Compound, Space group, System, expt., Theory, Remark, Result
BaSi2, P63/mmc, -, "BaSi2 (Pnma): formation enthalpy -36.6 kcal/mol, or -0.529 eV/atom (298 K)", AM05, doubtful: it includes the strain energy of another functional's geometry, formation energy -0.46 eV/atom
Hf2MoTl, Cmmm, -, -, r2SCAN, -, lattice constant a 4.891 Å; cell parameter along the b axis 4.895 Å; cell length c 6.750 Å; crystal density 13.51 g/cm^3; ⟨d_NN⟩ 2.923 Å; mean Tl–neighbor distance (14 nearest neighbors) 3.231 Å
Sn3InN, Pm-3m, -, -, MACE-MPA-0 (machine-learned potential), -, Voigt–Reuss–Hill shear modulus 2.29 GPa; Young's modulus E in the Hill approximation 6.73 GPa; c11 41.49 GPa; c12 33.65 GPa; c44 1.57 GPa; VRH Poisson's ratio 0.469
ZnGa2SnAs4, I-42m, -, -, PBEsol, doubtful, lattice thermal conductivity κ_⊥ (normal to c) at 300 K 18.97 W/m·K
MgBe2P2, P-3m1, -, -, PBEsol, -, computed direct band gap 2.671 eV
Cd5HgSSe5, R3, -, -, PET-MAD-S 1.6 (machine-learned potential), -, Voigt–Reuss–Hill shear modulus 14.34 GPa; Young's modulus E in the Hill approximation 39.23 GPa; c11 69.83 GPa; c12 41.29 GPa; c13 35.78 GPa; c33 78.39 GPa
In2SeBr6, I4/m, -, -, PBEsol, -, c44 3.52 GPa; maximum zone-centre vibrational frequency of the computational cell 212.7 1/cm; VRH Poisson's ratio 0.383; polycrystalline longitudinal elastic wave velocity v_l 2.292 km/s; polycrystalline transverse sound velocity 0.998 km/s; Debye temperature from elastic constants 108.8 K
CdZn4Se4Te, R3m, at 1.5 GPa, -, r2SCANh+SOC, -, V/N 24.3 A^3/atom